DFT results

crystal, symmetry, method, Debye characteristic temperature from elastic data [K], experiment
TaNbP2, Pmm2, DFT (PBEsol), 503.1, -
tetragonal ordered Sc0.5In0.25Al0.25N, "P4/mmm, tetragonal", DFT (PBEsol), 749.4, -
monoclinic TaSrNO2, "C2/m, monoclinic", DFT (PBEsol), 522.9, -
hexagonal VN, "P63mc, hexagonal", r2SCAN meta-GGA, 554.9, "VN (NaCl type, Fm-3m): Debye temperature 527 K (298 K, diffraction, X-ray Debye-Waller factors)"
trigonal YInScN3, "P-3m1, trigonal", DFT (PBE), 584.7, -
monoclinic ordered Sn0.1Si0.4Ge0.5, "Cm, monoclinic", PET-OMat-S (machine-learned potential), 374.3, -
NaLi5As2, P3m1, DFT-LDA, 427.6, -
tetragonal PbCaF4, "P4/mmm, tetragonal", DFT (PBE), 298.4, -